Computed values

hydroxylated monoclinic ZrO2(-111) surface (4.5 bridging OH/nm²), surface Zr atom (bonded to 6 O, and to N of the adsorbate; 1.3 Å below the adsorbate-free surface's top heavy atom) beside intact adsorbed SiH(NMe2)3, surface coverage 0.75 nm⁻² by HSE06 ΔSCF on r2SCAN+rVV10 geometries (remark: its lab check passed, but had no case like this; a bond of the surface opens; less sure for a transition metal in a compound) => zirconium 3d5/2 core-electron binding energy shift (ΔCEBE) from the same level in the substrate 0.23 eV